Computed values

Al2As3GaIn2P2 (Pm) | PBE0 (remark: doubtful: it includes the strain energy of another functional's geometry) | energy of mixing ΔE_mix (reference states: Ga3Al2P2As3 and In3Al2P2As3, both in space group Cm) -0.146 meV/atom